First-principles data

r²SCAN+rVV10 gives a freestanding (001)-oriented monoclinic Hf0.5Zr0.5O2 (P21/c) thin film with a thickness of 6 cation layers (Hf/Zr alternating plane by plane, after adsorption of 4 H2O per side per 27 Å² cell) (remark: not checked against measurements; some molecules are loosely bound and turn easily; sensitive to the arrangement of H; the k-mesh can miss a band edge) an electron affinity from the bulk CBM at the surface with the lower vacuum level of 2.37 eV.